[PBE0-D3(BJ)] gas-phase reaction ReI3 → ReI2 + I: Re-I distance to the leaving ligand in the reactant = 2.571 Å, total Wiberg-Mayer bond order to the leaving ligand = 1.01, relaxed force constant of the bond that breaks = 164 N/m, Bader charge on the leaving ligand in the reactant = -0.29 e, electronic dissociation energy to unrelaxed fragments = 263 kJ/mol